Calculated properties

Within r2SCAN+rVV10, an Al atom (bonded to 2 C, and to F of the surface) of intact adsorbed AlMe3 on fluorinated monoclinic HfO₂(1̄11) surface (18.3 F/nm²) (surface coverage 0.76 nm⁻²) (remark: the surface is metastable, as it has a lower form; partly dissociated, with a bond stretched by over 18%; at best metastable, as a reacted form is lower; a bond of the surface opens) is found to have a bond length Al-C of 1.93 Å, a bond length Al-F (to the surface) of 1.82 Å and a height above the adsorbate-free surface's top heavy atom of 1.6 Å.